double perovskite Ba2LuReO6 was studied in DFT-r2SCAN, where its Re(ε) at 633 nm equals 2.9 and its optical dielectric constant (imaginary part, 633 nm) equals 0.06. Within r²SCAN+rVV10, Rb2HoBiSe4 in #10 (remark: 4f levels left out) is found to have an energy above the hull (EAH) of 1 meV/atom, a crystal density of 5.82 g/cc and a ΔEf with SOC of -1.441 eV per atom.